1. amorphous Na2Si2O5, one He atom: r2SCAN on r2SCAN+rVV10 geometries (remark: not checked against measurements; a learned potential made the glass; in some cells the top is approximate, as no saddle converged) permeation energy barrier ΔE$_{perm}$ (top of the easiest pathway through the glass, with the free gas as zero), median value for 5 cells 0.63 eV, overall diffusion barrier along the optimal minimum-energy path (MEP) through the glass, referenced to the lowest-energy site (5-cell median) 0.61 eV
2. B_Si at the coincidence interface of Pnma NiSi(010) with a graphene bilayer, one solute atom per 1.13 nm², matched at 4:21 surface cells, rotated by 12.6°, graphene strained by 2.4% and 1%: RPBE+D4 (remark: not checked against measurements; an idealized interface, with no sites tried inside the graphene) minimum segregation energy over all sites, relative to a substitutional site in bulk NiSi (negative if bound) -0.51 eV
3. amorphous phase of In-Ga-Zn-O with 2:1:3 cation stoichiometry, In atom (bonded to 5 O; 3.39 Å from the defect) at an O vacancy with one H 2.2 Å away (charge -1; as H on metal; the missing O was bonded to 1 Ga and 2 Zn; the metals nearest to the vacant site are In at 1.6 Å, In at 1.8 Å, Ga at 2.5 Å, Zn at 2.6 Å and Zn at 3.2 Å): r2SCAN (remark: not checked against measurements; a learned potential made the glass; the structure isn't a minimum in HSE06; metals trap two of the electrons, and in HSE06 such forms are almost never as stable as charge +1; includes a lasting rearrangement of the glass; without the cell's charged background, about 0.2 eV higher per unit of positive charge; with the core hole its sign may differ) In 1s binding energy shift without final-state effects, relative to the In average in the defect-free film -0.10 eV, In 1s binding energy shift without final-state effects, relative to the same atom in the absence of the defect 0.00 eV
4. bare Ge(100), with buckled dimers (p(2×2)), Al atom (bonded to O and 2 C, and to Ge of the surface) of intact adsorbed AlMe2(OiPr), coverage 0.78 per nm²: r2SCAN ΔSCF on r2SCAN+rVV10 geometries (remark: not checked against measurements) Al 2p3/2 core-level shift relative to Al bonded to O and 2 C in gas-phase AlMe2(OiPr) -1.83 eV, initial-state part of the Al 2p3/2 shift (relative to Al bonded to O and 2 C in gaseous AlMe2(OiPr)) 0.42 eV, ΔBE_fs(Al 2p3/2) relative to Al bonded to O and 2 C in gas-phase AlMe2(OiPr) -2.25 eV
5. protolytic cleavage of a ligand from ZrF$_{4}$ by CH$_{3}$CH(CH$_{3}$)OH yielding Zr(CH$_{3}$CH(CH$_{3}$)O)F$_{3}$ and HF in the gas phase: ωB97X-D3(BJ) ΔS of reaction at 1 bar and 298 K -9.9 J/(mol K), ΔZPE of reaction -7.2 kJ/mol
6. gas-phase dissociative electron attachment e⁻ + LaH(iPr)2 → La(iPr)2 + H⁻: CCSD(T)//ωB97X-D3(BJ) (remark: not checked against measurements) thermochemical reaction threshold ΔE(0 K) 2.21 eV
7. β-Si3N4(0001) with 6.0 NH2 and 6.0 NH per nm², band of the bend of NH bonded to two Si (the 3rd highest in wavenumber of 4 such; one mode per cell) at the reacting site after the step N-H* + SiCl4 → N-SiCl3* + HCl, 1.5 nm² cell: PBEsol (remark: such values missed their lab check in r2SCAN+rVV10; the product may have lower forms) harmonic wavenumber 1136 1/cm
8. rhombohedral lanthanum aluminate (R$\bar{3}$c), substitutional Si on the La site (SiLa): HSE06 (remark: r2SCAN misplaces the host's 4f levels; the host's gap may be too narrow; this method missed its lab check) (+1/−1) level relative to the valence band maximum 3.60 eV, (+1/−1) level's depth below the conduction band minimum 1.88 eV
9. platinum dialuminide (Fm$\bar{3}$m), substitutional Rh on the Al site (RhAl), Δμ$_{i}$ ≤ 0 and vacancy E$_{f}$ ≥ 0 as the only bounds on the rich limits, no limits from other compounds: RPBE on r2SCAN geometries (remark: not checked against measurements) defect formation energy of dissolved Rh, Pt-rich chemical potentials, bulk Rh reference -0.13 eV, defect formation energy of dissolved Rh, Al-rich chemical potentials, bulk Rh reference 1.19 eV
10. HfH$_{3}$I + H$_{2}$ → HfH$_{4}$ + HI (gas-phase protonolysis): ωB97M-V//ωB97X-D3(BJ) (remark: this method missed its lab check on transition metals' reaction enthalpies) Δ$_{r}$H(298 K) 185.8 kJ/mol, ΔG$_{r}$ at 1 bar and 100 °C 182.6 kJ/mol, ΔG$_{r}$ at 1 bar and 200 °C 182.1 kJ/mol, ΔG$_{r}$ at 1 bar and 300 °C 181.7 kJ/mol, ΔG$_{r}$ at 1 bar and 400 °C 181.5 kJ/mol
11. bixbyite yttrium oxide, substitutional Ge on the Y site (GeY), Y site, CN = 6 (O), d$_{avg}$ = 2.28 Å, M = 0 μB (q = -1), 1 μB (q = -2), metastable at q = -1: HISS (remark: one vibration describes it poorly; from an extrapolated curve; such values missed their lab check) S (q = -2, from the q = -1 geometry) 73
12. isolated Mg atom adsorbed at the B-type ledge of Ti(0001) (triangular microfacet geometry): PBEsol first-neighbour Ti distance at the step foot 2.83 Å, size of the Hirshfeld local spin moment at the step foot 0.01 μ_B
13. the reaction Al(N(CH3)2)(Cp)* → Al(N(CH3)2)* + (Cp)* on Al/Ru-terminated RuAl(110): harmonic transition-state theory on rev-vdW-DF2 (remark: this method missed its lab check on barriers) log10 of the reverse rate coefficient in s⁻¹ per surface site at 300 °C, for unit coverages of the reacting species 8.2
14. amorphous ternary oxide containing gallium and zinc in a mole ratio of 5 to 1, Ga atom (bonded to 5 O; 3.27 Å from the defect) at an O vacancy holding one H (charge -1; as H on metal; the missing O was bonded to 3 Ga; nearest metals Ga at 1.6 Å, Ga at 1.7 Å, Ga at 2.1 Å, Ga at 3.2 Å and Ga at 3.6 Å): HSE06 on r2SCAN geometries (remark: such values missed their lab check; a learned potential made the glass; metals trap two of the electrons) ⁷¹Ga quadrupolar coupling constant C_Q -15.6 MHz
15. α-cristobalite SiO2(101) with 4.9 single silanols per nm², band of the O-H stretch of OH bonded to Hf (the lower in wavenumber of 2 such; one mode per cell) at the reacting site after the step Hf-O-H* + SiH(NMe2)3 → Hf-O-SiH(NMe2)2* + HNMe2 (earlier: HfCl4 binds at O-H and loses Cl as HCl, then H2O replaces the grafted group's Cl with OH, releasing HCl (three times)), 1.6 nm² cell: r2SCAN+rVV10 (remark: such values missed their lab check in r2SCAN+rVV10; the product may have lower forms) harmonic wavenumber 3814 1/cm, Morse-estimated fundamental ν$_{01}$ 3630 1/cm, harmonic vibrational frequency upon H-to-D isotopic substitution 2776 1/cm
16. RhF$_{6}$ adsorbed on Rh(111) already carrying 9.9 O adatoms per square nanometre, slab cell with a surface area of 1.01 nm²: RPBE//rev-vdW-DF2 (remark: the same calculation in rev-vdW-DF2 missed its lab check on clean surfaces; the layer rearranges into a higher form than its reference, and a lower one may exist; the search may have missed a lower arrangement of the layer) chemisorption or physisorption energy (negative if bound) -1.13 eV, change in adsorption energy relative to the clean surface (positive = weaker binding) 1.93 eV